compound  symmetry  functional  electron mass in the lightest direction [mₑ]  electron mass in the heaviest direction [mₑ]  density-of-states mass of the electrons [mₑ]  electrons' distance to the next band at their edge [eV]  electrons' least distance to the next band, among the states near their edge [eV]  distance from the electrons' edge to the other spin's [eV]
Sr3SbBO3  #194  r2SCAN  0.69  1.75  1.95  0.22  0.03  0.00
Pb2CdP2O8  #15  r2SCAN+rVV10  0.99  5.38  3.68  0.46  0.15  0.00
NaTaTe2  P63/mmc  r2SCAN+rVV10  0.33  0.65  1.66  0.71  0.55  0.00